GeSb4S7 (P-3m1), biaxially strained by +0.75% in the (0001) plane by GLLB-SC (remark: doubtful) -> directional harmonic mean hole mass ⟨1/mh*⟩⁻¹ 0.603 m_0
Ru2Hf2C3 (C2/m), uniaxially strained by +1.5% along [001] by PBEsol -> average volume per atom 12 Å³/atom
Mg2Zn3S2Te3 (R3m), uniaxially strained by -3% along [1-100] by HSE06 -> computed minimum vertical band gap 1.477 eV, strain energy 4.780 meV/atom, uniaxial normal stress (compression negative) -1.817 GPa
C6H9N3S2 (P21), biaxially strained by -1.5% in the (001) plane by rVV10 -> lattice parameter a 5.968 angstrom, lattice parameter b 7.301 angstrom, lattice constant c 10.30 angstrom, crystal density 1.386 g cm⁻³, average nearest-neighbour interatomic distance 1.186 angstrom, smallest first-neighbour distance of carbon 1.084 angstrom